Calculated properties

## hexagonal H$_{13}$LiMg$_{4}$Ru$_{2}$ [P6$_{3}$/mmc, no. 194]
r²SCAN results
shear modulus: 46.3 GPa
tensile modulus: 113 GPa
ν: 0.22
theoretical density: 3.07 g/cm3
bulk modulus B: 66.5 GPa
universal anisotropic index: 0.07